DFT results

Crystal & Case & Functional & Remark & Result \\
\hline
N dangling bond (backed by three Si) near the interface of Si3N4 on Si(111) & 5.2 Å into the amorphous Si3N4 from interface 1, total charge 0, reaction: N-H + H′2 → N-H′ + HH′ & r²SCAN+rVV10 + transition-state theory with a kT/h prefactor & one path at one site in one model; not checked against measurements & log₁₀ of the forward reaction rate (s⁻¹) including zero-point energy at 125 °C -4.8; log₁₀ of the forward reaction rate (s⁻¹) including zero-point energy at 400 °C 2.7; log10(k$_{rev}$/s⁻¹) with zero-point energy correction at 125 °C -4.8; log10(k$_{rev}$/s⁻¹) with zero-point energy correction at 400 °C 2.7 \\
an O vacancy near the interface of SiO2 on the polar faces of 4H-SiC (model 3) & 0.6 Å into the amorphous SiO2 from interface 2, the C face, (000-1), of 4H-SiC against SiO2, total charge 0, reaction: Si-C + H2 → Si-H + H-C & HISS + transition-state theory with a kT/h prefactor & one path at one site in one model; may include a change elsewhere in the stack; not checked against measurements & log₁₀ of the forward reaction rate (s⁻¹) including zero-point energy at 125 °C -25.3; log₁₀ of the forward reaction rate (s⁻¹) including zero-point energy at 400 °C -9.4; log10(k$_{rev}$/s⁻¹) with zero-point energy correction at 125 °C -18.5; log10(k$_{rev}$/s⁻¹) with zero-point energy correction at 400 °C -5.4 \\
Ge dangling bond with mixed back-bonding (two Si, one Ge) near SiO$_2$-covered relaxed Si$_{0.5}$Ge$_{0.5}$(001) & 0.5 Å into the Si0.5Ge0.5 from interface 2, total charge +1, reaction: Ge-H + H in a bond of the channel → bare Ge + H2 & r²SCAN + transition-state theory with a kT/h prefactor & one path at one site in one model; the reactants have a lower arrangement; the same calculation in HSE06 missed its lab check & log₁₀ of the forward reaction rate (s⁻¹) including zero-point energy at 125 °C -2.5; log₁₀ of the forward reaction rate (s⁻¹) including zero-point energy at 400 °C 4.0 \\
O vacancy adjacent to the Si(001)/SiO$_2$ interface in model 3 & 5.7 Å into the amorphous SiO2 from interface 1, total charge 0, reaction: Si-Si + NH3 → Si-NH2 + H-Si & r²SCAN+rVV10 + transition-state theory with a kT/h prefactor & one path at one site in one model; an end point may not be fully relaxed; may include a change elsewhere in the stack; more than one step, with one saddle converged; the path dips below its start; not checked against measurements & log₁₀ of the forward reaction rate (s⁻¹) including zero-point energy at 125 °C -1.2; log₁₀ of the forward reaction rate (s⁻¹) including zero-point energy at 400 °C 4.8 \\
Ge3≡Ge• dangling bond near the GeO$_2$/Ge(110) interface & 0.8 Å into the Ge from interface 2, total charge 0, reaction: Ge• + H2 → Ge-H + H & RPBE + transition-state theory with a kT/h prefactor & one path at one site in one model; the released atom ends up bonded, not free; not checked against measurements & log₁₀ of the forward reaction rate (s⁻¹) including zero-point energy at 125 °C -3.0; log₁₀ of the forward reaction rate (s⁻¹) including zero-point energy at 400 °C 3.7; log10(k$_{rev}$/s⁻¹) with zero-point energy correction at 125 °C 4.2; log10(k$_{rev}$/s⁻¹) with zero-point energy correction at 400 °C 8.0 \\
O3≡Si• dangling bond near the SiO$_2$/Si$_{0.75}$Ge$_{0.25}$(110) interface, with the Si$_{0.75}$Ge$_{0.25}$ pseudomorphically strained to Si & 4.3 Å into the amorphous SiO2 from interface 2, total charge 0, reaction: Si-H + H′2 → Si-H′ + HH′ & r²SCAN + transition-state theory with a kT/h prefactor & one path at one site in one model; the same calculation in HSE06 missed its lab check & log₁₀ of the forward reaction rate (s⁻¹) including zero-point energy at 125 °C -19.0; log₁₀ of the forward reaction rate (s⁻¹) including zero-point energy at 400 °C -5.7; log10(k$_{rev}$/s⁻¹) with zero-point energy correction at 125 °C -17.8; log10(k$_{rev}$/s⁻¹) with zero-point energy correction at 400 °C -5.0 \\